Calculated properties

* Sn2GeSi (0 0 1) in P2_1/m, #11, 14.0 Å film, hydrogen-capped: HSE12s calculated band gap 0.97 eV
* MoPd2Si3 in Pmc21, (010) surface, 18.3 Å film: DFT (PBEsol) calculated band gap 0.00 eV
* Cd3Zn2HgO6 in C2/m: M06-SX calculated band gap 0.68 eV
* AgHS in Aem2, #39: GW (G0W0 from r²SCAN) calculated band gap 3.13 eV
* TiSn2 (0 1 0) in Fddd, #70, 4.8 Å film: DFT (PBEsol) calculated band gap 0.00 eV
* CuHg2AlS4 in I-4, #82: HSEsol calculated band gap 1.30 eV
* YMoN3 in P21/m, (010) surface, 5.4 Å film: DFT-LDA calculated band gap 0.95 eV
* Mg2Pd3As2 in C2/m, (010) surface, 9.2 Å film: DFT-LDA calculated band gap 0.00 eV
* NbSn2S6 in C2/m, #12, free-standing 2D crystal, 1 layer: HISS calculated band gap 0.00 eV
* antifluorite Rb2O in Fm-3m: LDA (VWN) calculated band gap 1.25 eV
* Sc2PBi in P63/mmc, (11-20) surface, 3.8 Å film: HSE06 hybrid DFT calculated band gap 1.40 eV
* BaAg2SiS2Te2 (1 0 0) in C2, #5, 7.1 Å film: HSE12s calculated band gap 2.75 eV